Computed values

P63/mmc Ti2AlN (0001)/Fm-3m Li3Sb (110), coincidence cell 4; r²SCAN+rVV10 with HSE06 band edges (remark: this method failed a lab check: a barrier's change between two metals on one substrate); Schottky barrier Φn 0.0386 eV; Schottky barrier Φp 0.990 eV
Pm-3n W (100)/P-1 Ca2V2O7 (101); r²SCAN+rVV10 with HSE06 band edges (remark: this method failed a lab check: a barrier's change between two metals on one substrate); Schottky barrier Φn 0.750 eV; Schottky barrier Φp 3.76 eV
Ba on CdSe(0001); r²SCAN with HSE06 band edges (remark: this method failed a lab check: a barrier's change between two contacts on one III–V crystal; this method failed a lab check: a barrier's change between two nitrides or other such compounds on Si or Ge); Schottky barrier Φn -0.444 eV; Schottky barrier Φp 1.86 eV
Pm-3m NdCd (110)/P2/c InTaO4 (110); r²SCAN+rVV10 with HSE06 band edges (remark: this method failed a lab check: a barrier's change between two metals on one substrate; 4f levels left out); Schottky barrier Φn 1.05 eV; Schottky barrier Φp 4.31 eV
Fm-3m Cu (110)/I-42d CdSnP2 (110), coincidence cell 2; r²SCAN+rVV10 with HSE06 band edges (remark: this method failed a lab check: a barrier's change between two metals on one substrate); Schottky barrier Φn 0.354 eV; Schottky barrier Φp 0.845 eV
Cmcm ZrSi2 (010)/P63/mmc MoTe2 (0001); r²SCAN+rVV10 with HSE06 band edges (remark: this method failed a lab check: a barrier's change between two metals on one substrate); Schottky barrier Φn 0.270 eV; Schottky barrier Φp 0.938 eV
Cmcm FeAl6 (001)/R3m MoS2 (0001); r²SCAN+rVV10 with HSE06 band edges (remark: this method failed a lab check: a barrier's change between two metals on one substrate); Schottky barrier Φn 0.494 eV; Schottky barrier Φp 0.917 eV
Fm-3m Au (110)/Pnma YCuS2 (101), coincidence cell 4; r²SCAN+rVV10 with HSE06 band edges (remark: this method failed a lab check: a barrier's change between two metals on one substrate); Schottky barrier Φn 1.33 eV; Schottky barrier Φp 1.32 eV
Ti-terminated CaTiO3 (010)/Rh (001) interface; r²SCAN+rVV10 with HSE06 band edges; Schottky barrier Φn 0.864 eV
Pm-3m YMg (100)/I-42d CaGeN2 (001); r²SCAN+rVV10 with HSE06 band edges (remark: this method failed a lab check: a barrier's change between two metals on one substrate); Schottky barrier Φn 1.45 eV; Schottky barrier Φp 2.56 eV
Pm-3m TmMg (110)/Pmc21 AlInN2 (100) [wurtzite (11-20)]; r²SCAN+rVV10 with HSE06 band edges (remark: this method failed a lab check: a barrier's change between two metals on one substrate; 4f levels left out); Schottky barrier Φn 0.203 eV; Schottky barrier Φp 2.31 eV
Ca on SiGe(110); r²SCAN with HSE06 band edges; Schottky barrier Φn 0.618 eV; Schottky barrier Φp 0.417 eV